First-principles data

Compound	Space group	System	observed	Method	Remark	γ_surf [J m⁻²]
trigonal tellurium (10-11)	-	film 12.8 angstroms in thickness	-	WC	doubtful: it includes the strain energy of another functional's geometry	0.28
WGeSi (100)	#107	film 4.9 angstroms in thickness	-	PET-MAD-S 1.6 (machine-learned potential)	-	2.24
Hg3SeTe2 (11-20)	#156	film 4.5 angstroms in thickness	-	DFT (LDA)	doubtful: it includes the strain energy of another functional's geometry	0.34
AgAl3 (010)	#166	film 7.2 angstroms in thickness	-	PET-OMat-S (machine-learned potential)	-	0.85
CdHgSTe (11-20)	#160	film 6.6 angstroms in thickness	-	DFT (LDA)	doubtful: it includes the strain energy of another functional's geometry	0.37
ordered W0.5Mo0.5 (100)	#65	film 11.1 angstroms in thickness	-	MACE-MPA-0 (machine-learned potential)	-	3.65
Sn4Ge3	C2/m	(001) surface, 12.3 Å film	-	DFT-PBE	-	0.28
body-centered cubic potassium metal (110)	-	film 3.7 angstroms in thickness	K (bcc, Im-3m): mean surface energy = 0.149 J/m²	DFT (LDA)	doubtful: it includes the strain energy of another functional's geometry	0.13
Sr2MgB2O6	C2/m	(100) surface, 4.0 Å film	-	r2SCAN+rVV10	doubtful: it includes the strain energy of another functional's geometry	1.30
Cd2ZnSTe2 (010)	#44	film 8.6 angstroms in thickness	-	MACE-MPA-0 (machine-learned potential)	-	0.19
ε-iron monosilicide (001)	-	film 8.9 angstroms in thickness	-	DFT-PBE	doubtful	2.36
ordered W0.5Mo0.5Si2 (100)	#12	film 15.7 angstroms in thickness	-	optB88-vdW	doubtful: it includes the strain energy of another functional's geometry	2.43
PdZnAl4	I422	(100) surface, 12.4 Å film	-	DFT (LDA)	doubtful: it includes the strain energy of another functional's geometry	1.29
Rb4HCl3 (110)	#123	film 16.1 angstroms in thickness	-	DFT (LDA)	doubtful: it includes the strain energy of another functional's geometry	0.16
LiIr (11-20)	#187	film 7.9 angstroms in thickness	-	RPBE	doubtful: it includes the strain energy of another functional's geometry	1.67
ferroelectric lithium tantalate (11-20)	-	film 7.8 angstroms in thickness	-	DFT-PBE	-	1.27